SrLaAuGe [F-43m] | r²SCAN | Sr 4d PDOS at EF (states/eV/Sr atom) 0.030 | La 5d PDOS at EF (states/eV/La atom) 0.058 | La 4f PDOS at EF (states/eV/La atom) 0.023 | Au 5d PDOS at EF (states/eV/Au atom) 0.004 | Ge 4s PDOS at EF (states/eV/Ge atom) 0.010 | Ge 4p PDOS at EF (states/eV/Ge atom) 0.060
Ca2RhPtN [P4/mmm] | r²SCAN | Ca 3d PDOS at EF (states/eV/Ca atom) 0.17 | Rh 4d PDOS at EF (states/eV/Rh atom) 0.74 | Pt 5d PDOS at EF (states/eV/Pt atom) 0.41 | N 2p PDOS at EF (states/eV/N atom) 0.32
La6Si2SbTe3 [C2/m] | r²SCAN+rVV10 | La 5d PDOS at EF (states/eV/La atom) 0.36 | La 4f PDOS at EF (states/eV/La atom) 0.040 | Si 3p PDOS at EF (states/eV/Si atom) 0.090 | Sb 5s PDOS at EF (states/eV/Sb atom) 0.001 | Sb 5p PDOS at EF (states/eV/Sb atom) 0.059 | Te 5s PDOS at EF (states/eV/Te atom) 0.001
Zr3BP [Cmcm] | r²SCAN | Zr 4d PDOS at EF (states/eV/Zr atom) 0.88 | B 2p PDOS at EF (states/eV/B atom) 0.17 | P 3p PDOS at EF (states/eV/P atom) 0.070
Ag5Sb4 [I4/mmm] | r²SCAN | Ag 4d PDOS at EF (states/eV/Ag atom) 0.043 | Sb 5s PDOS at EF (states/eV/Sb atom) 0.033 | Sb 5p PDOS at EF (states/eV/Sb atom) 0.45
LaZrNi2P2 [P-3m1] | r²SCAN | La 5d PDOS at EF (states/eV/La atom) 1.13 | La 4f PDOS at EF (states/eV/La atom) 0.079 | Zr 4d PDOS at EF (states/eV/Zr atom) 1.12 | Ni 3d PDOS at EF (states/eV/Ni atom) 0.41 | P 3p PDOS at EF (states/eV/P atom) 0.14
La2Ru4IrB4 [Fmmm] | r²SCAN | La 5d PDOS at EF (states/eV/La atom) 0.47 | La 4f PDOS at EF (states/eV/La atom) 0.094 | Ru 4d PDOS at EF (states/eV/Ru atom) 0.82 | Ir 5d PDOS at EF (states/eV/Ir atom) 0.39 | B 2p PDOS at EF (states/eV/B atom) 0.29
TaRuTe4 [Pmn21] | r²SCAN+rVV10 | Ru 4d PDOS at EF (states/eV/Ru atom) 0.66 | Ta 5d PDOS at EF (states/eV/Ta atom) 0.40 | Te 5s PDOS at EF (states/eV/Te atom) 0.009 | Te 5p PDOS at EF (states/eV/Te atom) 0.38
Gd2YNi3Al3 [Amm2] | r²SCAN | Gd 5d PDOS at EF (states/eV/Gd atom) 0.67 | Gd 4f PDOS at EF (states/eV/Gd atom) 0.039 | Y 4d PDOS at EF (states/eV/Y atom) 0.67 | Ni 3d PDOS at EF (states/eV/Ni atom) 0.42 | Al 3p PDOS at EF (states/eV/Al atom) 0.56
GdMgIn [P-62m] | r²SCAN | Gd 5d PDOS at EF (states/eV/Gd atom) 0.26 | Gd 4f PDOS at EF (states/eV/Gd atom) 0.014 | In 5s PDOS at EF (states/eV/In atom) 0.002 | In 5p PDOS at EF (states/eV/In atom) 0.11
Sc2CuGe2 [C2/m] | r²SCAN | Sc 3d PDOS at EF (states/eV/Sc atom) 0.81 | Cu 3d PDOS at EF (states/eV/Cu atom) 0.096 | Ge 4s PDOS at EF (states/eV/Ge atom) 0.017 | Ge 4p PDOS at EF (states/eV/Ge atom) 0.18
RhPd2PtSn2 [Pmc21] | r²SCAN | Rh 4d PDOS at EF (states/eV/Rh atom) 0.46 | Pd 4d PDOS at EF (states/eV/Pd atom) 0.12 | Pt 5d PDOS at EF (states/eV/Pt atom) 0.17 | Sn 5s PDOS at EF (states/eV/Sn atom) 0.026 | Sn 5p PDOS at EF (states/eV/Sn atom) 0.17
Y3Pt4In7 [C2/m] | r²SCAN | Y 4d PDOS at EF (states/eV/Y atom) 0.56 | Pt 5d PDOS at EF (states/eV/Pt atom) 0.18 | In 5s PDOS at EF (states/eV/In atom) 0.039 | In 5p PDOS at EF (states/eV/In atom) 0.29
Mg8Zn2Ga3 [Cmmm] | r²SCAN | Zn 3d PDOS at EF (states/eV/Zn atom) 0.003 | Ga 4s PDOS at EF (states/eV/Ga atom) 0.099 | Ga 4p PDOS at EF (states/eV/Ga atom) 0.57
La3Ni2Sn7 [Cmmm] | r²SCAN | La 5d PDOS at EF (states/eV/La atom) 0.40 | La 4f PDOS at EF (states/eV/La atom) 0.087 | Ni 3d PDOS at EF (states/eV/Ni atom) 0.43 | Sn 5s PDOS at EF (states/eV/Sn atom) 0.043 | Sn 5p PDOS at EF (states/eV/Sn atom) 0.22
Ca3Au7Ga4 [C2/m] | r²SCAN | Ca 3d PDOS at EF (states/eV/Ca atom) 0.33 | Au 5d PDOS at EF (states/eV/Au atom) 0.085 | Ga 4s PDOS at EF (states/eV/Ga atom) 0.061 | Ga 4p PDOS at EF (states/eV/Ga atom) 0.54
Sc2MgRh2 [P4/mbm] | r²SCAN | Sc 3d PDOS at EF (states/eV/Sc atom) 0.38 | Rh 4d PDOS at EF (states/eV/Rh atom) 0.18
LaMgSnBi [Pmmm] | r²SCAN+rVV10 | La 5d PDOS at EF (states/eV/La atom) 0.66 | La 4f PDOS at EF (states/eV/La atom) 0.17 | Sn 5s PDOS at EF (states/eV/Sn atom) 0.045 | Sn 5p PDOS at EF (states/eV/Sn atom) 0.57 | Bi 6s PDOS at EF (states/eV/Bi atom) 0.038 | Bi 6p PDOS at EF (states/eV/Bi atom) 0.37
FeCo7Ir2 [P-1] | r²SCAN | Fe 3d PDOS at EF (states/eV/Fe atom) 0.44 | Co 3d PDOS at EF (states/eV/Co atom) 0.64 | Ir 5d PDOS at EF (states/eV/Ir atom) 0.48
Ca3Ga2Si2 [Immm] | r²SCAN | Ca 3d PDOS at EF (states/eV/Ca atom) 0.27 | Ga 4s PDOS at EF (states/eV/Ga atom) 0.038 | Ga 4p PDOS at EF (states/eV/Ga atom) 0.20 | Si 3p PDOS at EF (states/eV/Si atom) 0.14
ZrTi2Ga5 [I4/mmm] | r²SCAN | Zr 4d PDOS at EF (states/eV/Zr atom) 0.44 | Ti 3d PDOS at EF (states/eV/Ti atom) 1.01 | Ga 4s PDOS at EF (states/eV/Ga atom) 0.022 | Ga 4p PDOS at EF (states/eV/Ga atom) 0.14
Na3CeRh2Se6 [C2/m] | r²SCAN | Ce 5d PDOS at EF (states/eV/Ce atom) 0.021 | Ce 4f PDOS at EF (states/eV/Ce atom) 3.03 | Rh 4d PDOS at EF (states/eV/Rh atom) 0.15 | Se 4p PDOS at EF (states/eV/Se atom) 0.036
La3NiAl [P42/mnm] | r²SCAN | La 5d PDOS at EF (states/eV/La atom) 0.83 | La 4f PDOS at EF (states/eV/La atom) 0.11 | Ni 3d PDOS at EF (states/eV/Ni atom) 0.31 | Al 3p PDOS at EF (states/eV/Al atom) 0.41
LaScCu2 [R-3m] | r²SCAN | La 5d PDOS at EF (states/eV/La atom) 0.89 | La 4f PDOS at EF (states/eV/La atom) 0.073 | Sc 3d PDOS at EF (states/eV/Sc atom) 0.78 | Cu 3d PDOS at EF (states/eV/Cu atom) 0.058